Simulation summary

r²SCAN run on In2AlGaAs2Sb2 in Pm, #6, -1.5% biaxial strain in the (001) plane finished: lattice parameter a = 6.023 angstrom, b = 4.257 angstrom, length of lattice vector c = 8.756 angstrom, mass per unit volume = 5.323 g/cm^3, mean nearest-neighbor separation = 2.564 angstrom, minimum distance from In to its nearest neighbors = 2.625 angstrom
r²SCAN run on W2Ti2Si3Ge in Pm finished: lattice parameter a = 5.171 angstrom, b = 2.981 angstrom, length of lattice vector c = 7.821 angstrom, mass per unit volume = 8.544 g/cm^3, mean nearest-neighbor separation = 2.567 angstrom, β angle of the conventional unit cell = 90.01 degrees
HSE06 run on YScIn2N4 in P4mm, #99, -2% biaxial strain in the (001) plane finished: lattice parameter a = 3.259 angstrom, length of lattice vector c = 9.407 angstrom, mass per unit volume = 6.971 g/cm^3, mean nearest-neighbor separation = 2.273 angstrom, minimum distance from Y to its nearest neighbors = 2.309 angstrom, first-shell Y bond distance (max.) = 2.420 angstrom
r²SCAN run on rutile GeO2 in P42/mnm, +2% uniaxial strain along [001] finished: lattice parameter a = 4.385 angstrom, length of lattice vector c = 2.936 angstrom, mass per unit volume = 6.155 g/cm^3, mean nearest-neighbor separation = 1.895 angstrom, minimum distance from O to its nearest neighbors = 1.895 angstrom, first-shell O bond distance (max.) = 1.899 angstrom; vs experimental value: unstrained GeO2 (rutile, P42/mnm): a = 4.39, c = 2.86 Å; unstrained GeO2 (α, tetragonal, P42/mnm): density = 6.239 g/cm³ (293 K)
r²SCAN run on NbCoNiAl in F-43m, #216 finished: lattice parameter a = 5.962 angstrom, mass per unit volume = 7.443 g/cm^3, mean nearest-neighbor separation = 2.582 angstrom, minimum distance from Al to its nearest neighbors = 2.582 angstrom, first-shell Al bond distance (max.) = 2.582 angstrom
r²SCAN run on MgZn3SSe3 in P3m1, #156 finished: lattice parameter a = 3.996 angstrom, length of lattice vector c = 13.17 angstrom, mass per unit volume = 4.460 g/cm^3, mean nearest-neighbor separation = 2.424 angstrom
r²SCAN run on LaZn2HgSi in Fmm2, #42 finished: lattice parameter a = 6.046 angstrom, b = 6.053 angstrom, length of lattice vector c = 11.10 angstrom, mass per unit volume = 8.148 g/cm^3, mean nearest-neighbor separation = 2.697 angstrom, mean nearest-neighbour (NN) distance of zinc for a coordination number of 4 = 2.602 angstrom
HSE06 run on KCaBr3 in R-3, #148 finished: lattice parameter a = 7.659 angstrom, length of lattice vector c = 21.85 angstrom, mass per unit volume = 2.862 g/cm^3, mean nearest-neighbor separation = 2.978 angstrom, mean nearest-neighbour (NN) distance of bromine for a coordination number of 4 = 3.126 angstrom